DFT results

Ba6PtTi5O18 (P3m1) by r2SCAN → energy of formation -3.14 eV per atom
Y3Ni19B10O (Cm), no spin by r2SCAN → density 7.55 g/cm³, cohesive energy 5.49 eV/atom, states at Fermi level 0.50 per eV per atom